First-principles data

Mg3Ag2Au2 (C2/m)
functional: DFT (r2SCAN)
principal EFG component Vzz at the Au site: -4.96 ×10²¹ V/m²
asymmetry parameter of the electric field gradient at Au: 0.20
unsigned quadrupole coupling constant (QCC) of Au: 65.5 MHz
Au NQR frequency ν_NQR (highest line): 33.0 MHz

CuIr₃ (C2/m)
functional: DFT (r2SCAN)
asymmetry parameter of the electric field gradient at Cu: 0.01

HgTl₂Cl₄ (Pbam)
functional: r2SCAN+rVV10
principal EFG component Vzz at the Hg site: -19.6 ×10²¹ V/m²
asymmetry parameter of the electric field gradient at Hg: 0.44
unsigned quadrupole coupling constant (QCC) of Hg: 183 MHz
Hg NQR frequency ν_NQR (highest line): 94.6 MHz

Ga₃PtRu₂ (Cmmm)
functional: DFT (r2SCAN)
principal EFG component Vzz at the Ru site: 0.33 ×10²¹ V/m²
asymmetry parameter of the electric field gradient at Ru: 0.47
unsigned quadrupole coupling constant (QCC) of Ru: 3.68 MHz
Ru NQR frequency ν_NQR (highest line): 1.06 MHz
principal EFG component Vzz at the Pt site: 15.6 ×10²¹ V/m²
asymmetry parameter of the electric field gradient at Pt: 0.44

Sn₄Zn₃BaO₁₂ (Im3̄), barium-site lanthanum, in the growth that favours it most
functional: r2SCAN with HSE06 band edges
remark: further charges may be stable; Its formation energy is below zero at every Fermi level, so either the crystal takes up this defect in bulk, or a competing phase that would limit it isn't listed
formation energy at the VBM for charge state +1: -3.28 eV
formation energy at the VBM for charge state 0: -0.33 eV

Al₄PtIrBa₂ (Amm2)
functional: DFT (r2SCAN)
principal EFG component Vzz at the Ir site: 26.8 ×10²¹ V/m²
asymmetry parameter of the electric field gradient at Ir: 0.07
unsigned quadrupole coupling constant (QCC) of Ir: 529 MHz
Ir NQR frequency ν_NQR (highest line): 265 MHz
principal EFG component Vzz at the Pt site: 23.0 ×10²¹ V/m²
asymmetry parameter of the electric field gradient at Pt: 0.29

IrY₂Se (R3̄m), 193Ir Mössbauer effect
functional: DFT (r2SCAN)
Ir quadrupole splitting: 0.59 mm/s
principal EFG component Vzz at the Ir site: 3.83 ×10²¹ V/m²
asymmetry parameter of the electric field gradient at Ir: 0.00

CsHg2InCl8 (P-1)
functional: r2SCAN+rVV10
unsigned quadrupole coupling constant (QCC) of Hg: 423 MHz
Hg NQR frequency ν_NQR (highest line): 214 MHz